RPBE ΔSCF on r2SCAN+rVV10 geometries predicts that a surface Ru atom (bonded to 6 Al and 4 Ru, and to C of the adsorbate; 0.1 Å above the adsorbate-free surface's top heavy atom; one of 2 alike) beside intact adsorbed CF2 on clean RuAl(110) (coverage 1.00 per nm²) (remark: its lab check passed, but had no case like this; at best metastable, as a reacted form is lower) has a core-level Ru 3d5/2 binding-energy shift (relative to the substrate's own line) of 0.25 eV.

PBEsol ΔSCF on r2SCAN+rVV10 geometries gives a Ru atom (bonded to 7 C) of intact adsorbed tricarbonyl(1,3-cyclohexadiene)ruthenium on hydroxylated (1̄11) surface of monoclinic HfO₂ with 2.3 terminal and 2.3 bridging OH groups per nm² (coverage 0.76 per nm²) (remark: not checked against measurements; less sure for a transition metal in a compound) a core-level Ru 3d5/2 binding-energy shift (relative to Ru bonded to 7 C in gaseous Ru(chd)(CO)3) of -0.24 eV.